First-principles data

1. Ac4NiAl3O12 (I4/mmm): r2SCAN+U distance to the next valence band of its spin 0.37 eV
2. Nb₅Ru₁₀ZnB₄ (P4/m, no. 83): DFT (r2SCAN) states at the Fermi level per eV per atom of its element (Nb 4d) 0.44, states at the Fermi level per eV per atom of its element (Ru 4d) 0.35, states at the Fermi level per eV per atom of its element (Zn 3d) 0.042, states at the Fermi level per eV per atom of its element (B 2p) 0.081
3. LaSbO$_{4}$ (C2/c, monoclinic): DFT (r2SCAN) distance to the next valence band 0.00 eV
4. KSnP (R3m, rhombohedral): r2SCAN + spin-orbit coupling valence spin splitting 10 meV, conduction spin splitting 46 meV
5. Ca$_{3}$Pd$_{2}$As$_{4}$ (C2/m, monoclinic): DFT (r2SCAN) energy of formation -1.0 eV/atom
6. Na$_{2}$TaNbSe$_{4}$ (P-6m2, hexagonal): DFT (r2SCAN) field gradient Vzz (Na) -0.74 ×10²¹ V/m², field gradient's asymmetry (Na) 0.00, quadrupole coupling size (Na) 1.87 MHz, highest NQR line (Na) 0.934 MHz, field gradient Vzz (Ta) -9.35 ×10²¹ V/m², field gradient's asymmetry (Ta) 0.00
7. Y$_{6}$Ir$_{5}$Zn (Immm, orthorhombic): DFT (r2SCAN) electrons per atom (filled shells, Y 4d) 2.2, band centre from the Fermi level (filled shells, Y 4d) -2.71 eV, electrons per atom (filled shells, Ir 5d) 8.1, band centre from the Fermi level (filled shells, Ir 5d) -2.53 eV, electrons per atom (filled shells, Zn 3d) 9.9, band centre from the Fermi level (filled shells, Zn 3d) -7.60 eV
8. KScBr$_{4}$ (C2/c, monoclinic): r2SCAN+rVV10 electron mass (along c) 8.2 m_e, electron mass (along b) 8.5 m_e, electron mass (normal to the bc plane) 12 m_e
9. K$_{2}$CdO$_{2}$ (Pbcn, orthorhombic): DFT (r2SCAN) hole mass (along c) 4.8 m_e, hole mass (along b) 7.2 m_e, hole mass (along a) 16 m_e
10. FeCo$_{2}$Ir (P4/mmm, tetragonal): DFT (r2SCAN) energy of formation -0.1 eV/atom
11. C$_{16}$H$_{16}$BrNO$_{4}$ (Cc, monoclinic): r2SCAN+rVV10 electron density of states mass 13 m_e, effective density of conduction states at 300 K 1.2e+21 per cm³, distance to the next conduction band 0.00 eV, hole mass 10 m_e, hole density of states mass 9.5 m_e, effective density of valence states at 300 K 7.4e+20 per cm³
12. Ba$_{2}$NiUS$_{5}$ (Cmc2$_{1}$, orthorhombic): r2SCAN+rVV10 band centre from the Fermi level (filled shells, U 5f) -1.33 eV, electrons per atom (filled shells, S 3p) 4.9, band centre from the Fermi level (filled shells, S 3p) -3.08 eV
13. Co2Mn3O8 (Pmn21): r2SCAN+U bulk modulus 165 GPa
14. Ca$_{2}$Hf$_{3}$O$_{8}$ (C2/m, monoclinic): hybrid DFT (HSE06) calculated least direct gap 5.97 eV, calculated band gap with spin-orbit coupling 5.82 eV, calculated least direct gap with spin-orbit coupling 5.96 eV
15. Sr$_{2}$Mg$_{2}$P$_{3}$ (C2/m, monoclinic): DFT (r2SCAN) mean electron mass 0.65 m_e
16. Mg2Pd2AgZn5 (P4/mbm): DFT (r2SCAN) volume 16 Å³/atom
17. LiCaYBr$_{6}$ (P-31c, trigonal): r2SCAN+rVV10 shifted to the HSE06 gap refractive index at long wavelengths 1.84, electronic permittivity 3.40, refractive index at 589 nm 1.88, birefringence at long wavelengths 0.010, birefringence at 589 nm 0.011, Abbe number 31
18. Ni$_{6}$GeS$_{2}$ (I4mm, tetragonal): DFT (r2SCAN) calculated band gap 0.0 eV
19. MgGaVO₄ (P4₁22, no. 91): r2SCAN+U electrons per atom (filled shells, O 2p) 5.1, band centre from the valence band top (filled shells, O 2p) -4.16 eV
20. Pt$_{5}$Zn$_{3}$ (Cmmm, orthorhombic): DFT (r2SCAN) shear modulus 71.2 GPa, Young's modulus 192 GPa, Poisson ratio 0.35, density 16.8 g/cm³, hydrostatic bulk modulus 214 GPa, universal anisotropy index 0.70
21. TaPd$_{6}$Cu (P4/mmm, tetragonal): DFT (r2SCAN) nearest neighbours (Pd–Pd) 2.73 Å, nearest neighbours (Ta–Pd) 2.73 Å, nearest neighbours (Pd–Cu) 2.76 Å
22. AmB$_{2}$O$_{4}$Cl (P-1, triclinic): hybrid DFT (HSE06) calculated band gap 3.3 eV
23. C$_{8}$H$_{8}$Ag$_{2}$N$_{6}$O$_{7}$S (Cc, monoclinic): r2SCAN+rVV10 energy above hull 498 meV/atom, cohesive energy 4.48 eV/atom, density 2.58 g/cm³
24. ZrGa (Cmcm): DFT (r2SCAN) shear modulus 78.6 GPa, Young's modulus 194 GPa, Poisson ratio 0.24, density 6.95 g/cm³, hydrostatic bulk modulus 122 GPa, universal anisotropy index 0.82
25. ScZr2Ru (Imm2): DFT (r2SCAN) mean Bader charge (Sc) 1.21 e, mean Bader charge (Zr) 0.61 e, mean Bader charge (Ru) -2.43 e
26. CaTi$_{2}$O(PO$_{4}$)$_{2}$ (Pnma, orthorhombic): r2SCAN+U shifted to the HSE06 gap calculated onset above band gap 0.31 eV, onset of direct absorption at 10 per μm 5.61 eV, direct absorption at 589 nm 0.00 per μm, efficiency of an ideal solar cell 0.5 μm thick by direct absorption 6.5 %
27. CoCrN$_{2}$ (R3m, rhombohedral): r2SCAN + spin-orbit coupling magnetic anisotropy constant -1.00 MJ/m³, magnetic anisotropy energy -0.13 meV per magnetic atom
28. Rb$_{2}$ReBr$_{5}$Cl (I4mm, tetragonal): r2SCAN+rVV10 hole mass (in the ab plane) 2.6 m_e, hole mass (along c) 1.3 m_e
29. ZnSO4 (Pmn21): DFT (r2SCAN) hole mass (along b) 4.4 m_e, hole mass (along c) 4.6 m_e, hole mass (along a) 7.7 m_e
30. Na$_{3}$NiIn$_{2}$O$_{6}$ (C2/m, monoclinic): r2SCAN+U quadrupole coupling size (In) 115 MHz, highest NQR line (In) 18.1 MHz
31. C$_{19}$H$_{11}$F$_{3}$FeO$_{4}$ (P-1, triclinic): r2SCAN+rVV10 volume 11 Å³/atom
32. RbLaZnS$_{3}$ (Cmcm, orthorhombic): r2SCAN+rVV10 field gradient Vzz (Rb) -0.60 ×10²¹ V/m², field gradient's asymmetry (Rb) 0.31, quadrupole coupling size (Rb) 1.93 MHz, highest NQR line (Rb) 0.982 MHz, field gradient Vzz (La) 8.28 ×10²¹ V/m², field gradient's asymmetry (La) 0.15